Calculated properties

formula; symmetry; system; theory; remark; result; measured
YScAlN₃; Imm2, orthorhombic; -; DFT (LDA); doubtful; "mean electronic relative permittivity 9.736; long-wavelength refractive index (mean over directions) 3.120"; -
GdNi2Ge; P63/mmc; -; PBE+U; -; volume 16 Å³ per atom; -
CuPtMn₂; F-43m, cubic; -; MACE-MPA-0 (machine-learned potential); "not the ground state; without LO-TO splitting"; highest zone-center phonon frequency 204 cm⁻¹; -
CoGe; P6₃/mmc, hexagonal; -; DFT-PBEsol; -; bulk modulus 178 GPa; -
Cd₄SSe₂Te; P3m1, trigonal; +1% (0001) biaxial strain; PET-OMAD-S (machine-learned potential); without LO-TO splitting; highest zone-center phonon frequency 264 cm⁻¹; -
TaMoS₄; Cm, monoclinic; +1.5% (100) biaxial strain; PBE+D3(BJ); -; "lattice constant a 11.85 Å; lattice constant b 3.282 Å; lattice constant c 5.695 Å; density 6.154 g/cm³; mean distance to the nearest neighbour 2.430 Å; shortest distance from Mo to its first shell of neighbours 2.425 Å"; -
MnP-type NiSi; Pnma, orthorhombic; shear strain of +3.38% between the [100] and [010] directions; DFT-PBE; -; "mean distance to the nearest neighbour 2.286 Å; shortest distance from Si to its first shell of neighbours 2.286 Å; longest distance from Si to its first shell of neighbours 2.706 Å"; -
α-HgI2; P42/nmc; -; DFT (LDA); -; calculated smallest direct gap 0.889 eV; band gap 2.13 eV (tetragonal, 300 K, direct)
Ga₂S₂Se; Imm2, orthorhombic; +2.4% (100) biaxial strain; GW (G₀W₀@PBE); -; calculated band gap 1.5 eV; -
BaCdAsF; P4/nmm, tetragonal; -; vdW-DF-cx; -; calculated band gap 1.0 eV; -
Ge₂COS; Cc, monoclinic; -0.75% (001) biaxial strain; MACE-MPA-0 (machine-learned potential); -; volume 18 Å³ per atom; -
TiMoTe₄; -; 2D sheet, +2% uniaxial strain along the shortest lattice vector; SevenNet-l3i5 (machine-learned potential); doubtful: it relaxed to a cell whose proportions differ from the given one's by over 8%; "energy relative to the unstrained cell 0.950 meV/atom; uniaxial stress, positive in tension 0.392 N/m"; -